Sr$_{2}$HfS$_{4}$(100) surface [Pbam] (7.3 Å film) was studied in HSE06 hybrid DFT, where its calculated energy gap equals 2.18 eV.
In$_{5}$GaP$_{6}$ [C2] was studied in HSE06 hybrid DFT, where its calculated energy gap equals 1.52 eV.
A sheet of SnZrO3 [R-3] (2 layers) was studied in HSE06 hybrid DFT, where its calculated energy gap equals 3.25 eV.
A (100) film of MgHf2Ni2 (about 7 Å thick (on the ordered crystal's own axes), with Zr for the outermost Hf) was studied in HSE06 hybrid DFT, where its calculated energy gap equals 0.00 eV.
ordered K$_{0.5}$Na$_{0.5}$CuTe [P-3m1] was studied in HISS, where its calculated energy gap equals 2.06 eV.
Pd$_{3}$Bi(100) surface [Pmma] (11.7 Å film) was studied in HSE12, where its calculated energy gap equals 0.00 eV.
Within HSE06+D3, TiSn$_{2}$S$_{6}$ [R-3] is found to have a calculated energy gap of 1.14 eV.
Within r2SCAN meta-GGA, CsBrClF [P6$_{3}$mc] is found to have a calculated energy gap of 3.13 eV.
Within r²SCAN+SOC, LiLuTe$_{2}$ [R-3m] is found to have a calculated energy gap of 1.08 eV.
A (11-20) slab of hematite (Fe$_{2}$O$_{3}$) (9.4 Å film) was studied in r2SCAN meta-GGA, where its calculated energy gap equals 0.19 eV. Experimentally, bulk Fe2O3 (hematite, R-3c) has a band gap of 2.2 eV.
Within HSE06 hybrid DFT, TlPS$_{3}$(110) surface [Immm] (10.2 Å film) is found to have a calculated energy gap of 2.96 eV.
The (110) surface of ZrCu2In [Fm-3m] (9.0 Å film) was studied in DFT (PBEsol), where its calculated energy gap equals 0.00 eV.